Simulation summary

compound & space group & case & theory & average volume per atom [Å³ per atom] \\
\hline
Ga2AlPAs2 & Pm & - & GFN1-xTB (tight binding) & 23 \\
hexagonal BiInAu$_4$ & P-6m2 & at 8 GPa & MACE-MPA-0 (machine-learned potential) & 20 \\